[r2SCAN+rVV10] monoclinic FeSbSe (space group #14): E_form = -0.17 eV per atom
[DFT-r2SCAN] La7Sc (space group Cmmm): E_form = 0.03 eV per atom
[DFT-r2SCAN] tetragonal Y3As2O (space group #129): E_form = -2.19 eV per atom
[DFT-r2SCAN] rhombohedral CeYN2 (space group #166): E_form = -1.82 eV per atom
[r2SCAN+rVV10] hexagonal Ti2InO (space group #194): E_form = -1.48 eV per atom
[r2SCAN+rVV10] Tb4As2Se3 (space group Cm): E_form = -2.02 eV per atom
[r2SCAN+U] monoclinic FeAl8Mo7O24 (space group #8): E_form = -2.56 eV per atom
[vdW-DF-cx] 3R-WS2 (space group #160): E_form = -0.91 eV per atom [observed: WS2 (hexagonal, P63/mmc): formation enthalpy -259.4 kJ/mol (298 K)]